DFT results

PBE+D3(BJ) run on indium monosulfide (P6̄m2), 2D sheet, 1 monolayer finished: mean distance to the nearest neighbour = 2.531 Å, height between the outermost atoms = 5.189 Å, lattice constant a = 3.860 Å
DFT (PBEsol) run on Bi₂Sb₂Se₃Te₃(010) (C2/m), slab thickness = 4.2 Å finished: mean distance to the nearest neighbour = 2.686 Å, distance between the film's outermost nuclei = 4.240 Å, shortest distance between two atoms = 2.636 Å
DFT (PBEsol) run on MnZnO2 (P-6m2), (11-20) surface, 7.1 Å film (remark: not the ground state) finished: mean distance to the nearest neighbour = 1.996 Å, distance between the film's outermost nuclei = 5.411 Å, shortest distance between two atoms = 1.948 Å
DFT (PBEsol) run on Pt2Si (I4/mmm), (100) surface, 3.9 Å film finished: mean distance to the nearest neighbour = 2.410 Å, distance between the film's outermost nuclei = 1.946 Å, shortest distance between two atoms = 2.410 Å
DFT (PBEsol) run on VCrSe₂(101̄0) (P3̄m1), slab thickness = 12.6 Å (remark: not the ground state; doubtful) finished: mean distance to the nearest neighbour = 2.488 Å, distance between the film's outermost nuclei = 11.41 Å, shortest distance between two atoms = 2.393 Å
DFT (PBEsol) run on AuZn(101̄0) (P6₃/mmc), slab thickness = 6.8 Å finished: mean distance to the nearest neighbour = 2.540 Å, distance between the film's outermost nuclei = 4.925 Å, shortest distance between two atoms = 2.523 Å
DFT (PBEsol) run on Hg5SeTe4 (Cm), (010) surface, 9.1 Å film finished: mean distance to the nearest neighbour = 2.706 Å, distance between the film's outermost nuclei = 7.440 Å, shortest distance between two atoms = 2.596 Å
PBE+D3(BJ) run on Bi₄S₃Se₃ (C2/m), 2D sheet, 1 monolayer finished: mean distance to the nearest neighbour = 2.812 Å, height between the outermost atoms = 6.962 Å, lattice constant a = 4.061 Å, lattice constant b = 7.036 Å
DFT (r2SCAN) run on CsCl-type SrCd(110), slab thickness = 16.9 Å finished: mean distance to the nearest neighbour = 3.429 Å, distance between the film's outermost nuclei = 14.49 Å, shortest distance between two atoms = 3.366 Å
DFT (r2SCAN) run on ThCu₂Si₂(100) (I4/mmm), slab thickness = 6.1 Å finished: mean distance to the nearest neighbour = 2.502 Å, distance between the film's outermost nuclei = 4.296 Å, shortest distance between two atoms = 2.343 Å
PBE+D3(BJ) run on InSbSeTe2 (R3m), sheet, 1 layer finished: mean distance to the nearest neighbour = 2.929 Å, height between the outermost atoms = 6.823 Å, lattice constant a = 4.170 Å
DFT (PBE) run on magnesium plumbide(111) (Fm3̄m), slab thickness = 15.9 Å finished: mean distance to the nearest neighbour = 2.951 Å, distance between the film's outermost nuclei = 13.38 Å, shortest distance between two atoms = 2.879 Å
DFT (PBE) run on C54 titanium disilicide(001) (Fddd), slab thickness = 8.6 Å finished: mean distance to the nearest neighbour = 2.513 Å, distance between the film's outermost nuclei = 6.442 Å, shortest distance between two atoms = 2.484 Å
DFT-LDA run on CdMnTe₂(112̄0) (P3̄m1), slab thickness = 8.1 Å finished: mean distance to the nearest neighbour = 2.790 Å, distance between the film's outermost nuclei = 7.506 Å, shortest distance between two atoms = 2.757 Å
DFT (PBEsol) run on Cd₂AsCl(112̄0) (P3m1), slab thickness = 4.4 Å finished: mean distance to the nearest neighbour = 2.526 Å, distance between the film's outermost nuclei = 3.339 Å, shortest distance between two atoms = 2.500 Å
r²SCAN+D3(BJ) run on vanadium(III) oxychloride (Pmmn), 2D sheet, 2-layer finished: mean distance to the nearest neighbour = 2.098 Å, height between the outermost atoms = 13.11 Å, mean spacing of the layers = 7.879 Å
DFT (r2SCAN) run on dibarium nitride(112̄0) (R3̄m), slab thickness = 9.8 Å finished: mean distance to the nearest neighbour = 2.534 Å, distance between the film's outermost nuclei = 8.324 Å, shortest distance between two atoms = 2.456 Å
DFT (PBEsol) run on LaCu₂Si₂(100) (I4/mmm), slab thickness = 6.2 Å finished: mean distance to the nearest neighbour = 2.514 Å, distance between the film's outermost nuclei = 4.303 Å, shortest distance between two atoms = 2.348 Å
DFT (PBEsol) run on NiAg (R-3m), (10-10) surface, 4.7 Å film finished: mean distance to the nearest neighbour = 2.441 Å, distance between the film's outermost nuclei = 3.888 Å, shortest distance between two atoms = 2.298 Å
DFT (PBEsol) run on TaNb₃N₄(100) (Imm2), slab thickness = 4.4 Å finished: mean distance to the nearest neighbour = 2.025 Å, distance between the film's outermost nuclei = 2.930 Å, shortest distance between two atoms = 1.980 Å
PBE+D3(BJ) run on HfZrS4 (C2/m), sheet, 1 layer finished: mean distance to the nearest neighbour = 2.544 Å, height between the outermost atoms = 2.920 Å, lattice constant a = 3.628 Å, lattice constant b = 6.284 Å
DFT (PBEsol) run on AlInGa2S6 (R3) (remark: doubtful) finished: mean distance to the nearest neighbour = 2.412 Å
DFT (PBE) run on stishovite (silica), (001) surface plane, slab thickness = 5.4 Å finished: mean distance to the nearest neighbour = 1.685 Å, shortest distance between two atoms = 1.685 Å
DFT (PBEsol) run on molybdenum phosphide(112̄0) (P6̄m2), slab thickness = 11.2 Å finished: mean distance to the nearest neighbour = 2.406 Å, distance between the film's outermost nuclei = 9.883 Å, shortest distance between two atoms = 2.356 Å
DFT (PBE) run on PdNiTe₄(010) (C2/m), slab thickness = 8.0 Å finished: mean distance to the nearest neighbour = 2.564 Å, distance between the film's outermost nuclei = 6.302 Å, shortest distance between two atoms = 2.484 Å
DFT (PBEsol) run on NaLiAl₂O₄(010) (C2/m), slab thickness = 7.1 Å finished: mean distance to the nearest neighbour = 1.905 Å, distance between the film's outermost nuclei = 6.513 Å, shortest distance between two atoms = 1.760 Å
r²SCAN+D3(BJ) run on CdGeBr₆ (R3), 2D sheet, 1 monolayer finished: mean distance to the nearest neighbour = 2.534 Å, height between the outermost atoms = 2.959 Å, lattice constant a = 6.684 Å
DFT (PBEsol) run on BaPtSi₃(100) (I4mm), slab thickness = 6.6 Å finished: mean distance to the nearest neighbour = 2.600 Å, distance between the film's outermost nuclei = 4.680 Å, shortest distance between two atoms = 2.372 Å
DFT-LDA run on wurtzite gallium antimonide(112̄0), slab thickness = 10.7 Å finished: mean distance to the nearest neighbour = 2.599 Å, distance between the film's outermost nuclei = 8.958 Å, shortest distance between two atoms = 2.575 Å
DFT (PBE) run on lanthanum lutetium oxide, slab cut parallel to the (112̄0) plane, about 8 Å thick, orientation given in the ordered crystal's axes, with scandium in place of the outermost lanthanum finished: mean distance to the nearest neighbour = 2.094 Å, height between the outermost atoms = 5.816 Å, distance from a replaced site to the nearest atom of the rest of the film = 1.984 Å
DFT (PBEsol) run on GeSnPCl(112̄0) (R3m), slab thickness = 3.9 Å finished: mean distance to the nearest neighbour = 2.531 Å, distance between the film's outermost nuclei = 2.497 Å, shortest distance between two atoms = 2.428 Å
DFT (PBEsol) run on AlB₄As₅(112̄0) (R3m), slab thickness = 7.0 Å finished: mean distance to the nearest neighbour = 2.070 Å, distance between the film's outermost nuclei = 6.693 Å, shortest distance between two atoms = 1.991 Å